Simulation summary

TeSePtS6 [Cm]; r2SCAN+D3(BJ); density 4.955 g/cm³; mean distance to the nearest neighbour 2.437 Å; lattice constant a 11.69 Å; lattice constant b 3.589 Å; lattice constant c 10.45 Å; β of the conventional cell 114.8 °
rock-salt ScS [Fm-3m], -2.25% uniaxial strain along [001], other dimensions held; PET-MAD-S 1.6 (machine-learned potential) (remark: without LO-TO splitting); top optical phonon 373 cm⁻¹
monoclinic In2Al2N3P [Cm], uniaxially strained by +1% along [001]; LDA; computed band gap 0.00 eV
rhombohedral potassium hexafluoroantimonate [R-3]; SevenNet-0 (machine-learned potential); elastic constant C44 4.49 GPa; Poisson's ratio (Hill average) 0.374; longitudinal speed of sound in a polycrystal 2.246 km/s; transverse speed of sound in a polycrystal 1.007 km/s; elastic Debye temperature 133.0 K
trigonal Hf2TiS6 [P-3m1], -2% biaxial strain parallel to (0001); MACE-MPA-0+D3(BJ) (machine-learned potential); volume 20.1 Å³ per atom
trigonal Pb2GeSi5 [P3m1], constrained to the Sn2GeSi5 lattice; HSE; computed band gap 0.00 eV
trigonal Ta2Nb2CN [P-3m1]; WC; volume 13.6 Å³ per atom
Ti2Si3C5 [P3m1], on the lattice of W2Si3C5; evGW0@r2SCAN; computed smallest direct gap 1.067 eV